{"formula": "HfCoAl", "sg": "P31m", "case": "neutral Hf_Co center (9-fold site), 27-atom supercell", "xc": "MS-PBEl", "density of electronic states g(E) within roughly 0.4 eV on either side of the Fermi level [states/eV per atom]": 0.628}
{"formula": "PtPd2Te6", "sg": "P-3m1", "case": "neutral C_i center, 36-atom supercell", "xc": "r²SCAN", "density of electronic states g(E) within roughly 0.4 eV on either side of the Fermi level [states/eV per atom]": 0.419}
{"formula": "La2Pd3AuAs4", "sg": "C222", "xc": "r²SCAN", "density of electronic states g(E) within roughly 0.4 eV on either side of the Fermi level [states/eV per atom]": 0.354}
{"formula": "La3MnRu5Sb6", "sg": "Cmm2", "case": "dopants on nearby sites", "xc": "GGA-PBEsol", "density of electronic states g(E) within roughly 0.4 eV on either side of the Fermi level [states/eV per atom]": 0.716, "spin polarization P close to the Fermi level [%]": -19.08, "total spin magnetic moment of the cell [Bohr magnetons]": 5.216, "highest spin moment of any atom [Bohr magnetons]": 2.628}
{"formula": "Ba2Au3Zn4Sn", "sg": "C222", "case": "Cd_Zn center (site 2 of 3), 1 out of 12", "xc": "r2SCAN+rVV10", "density of electronic states g(E) within roughly 0.4 eV on either side of the Fermi level [states/eV per atom]": 0.476}
{"formula": "Nb3Au", "sg": "Pm-3n", "xc": "N12-SX", "density of electronic states g(E) within roughly 0.4 eV on either side of the Fermi level [states/eV per atom]": 0.919}
{"formula": "La8Ge5Sb", "sg": "I-4", "case": "neutral La interstitial, 28-atom cell", "xc": "r²SCAN", "density of electronic states g(E) within roughly 0.4 eV on either side of the Fermi level [states/eV per atom]": 0.644}
{"formula": "Ba2WAlO6", "sg": "I4/mmm", "case": "neutral O_i center, 30-atom supercell", "xc": "HSEsol", "density of electronic states g(E) within roughly 0.4 eV on either side of the Fermi level [states/eV per atom]": 0.123}
{"formula": "RuI3", "sg": "P6_3/mcm", "case": "Fe_Ru center, 1 out of 6", "xc": "r²SCAN", "remark": "doubtful: the cells may be in different spin or electronic states, so their differences needn't come from the stated change", "density of electronic states g(E) within roughly 0.4 eV on either side of the Fermi level [states/eV per atom]": 0.636}
{"formula": "ordered In0.75Ga0.25Te", "sg": "Cmmm", "case": "Hg_Ga center, 1 out of 4", "xc": "HSE", "density of electronic states g(E) within roughly 0.4 eV on either side of the Fermi level [states/eV per atom]": 0.354}
{"formula": "ordered TiIn0.5Ga0.5", "sg": "P4/mmm", "xc": "BEEF-vdW", "density of electronic states g(E) within roughly 0.4 eV on either side of the Fermi level [states/eV per atom]": 0.772}
{"formula": "Mg2IrCu3", "sg": "R-3m", "case": "neutral B_i center, 24-atom supercell", "xc": "mBEEF", "density of electronic states g(E) within roughly 0.4 eV on either side of the Fermi level [states/eV per atom]": 0.329}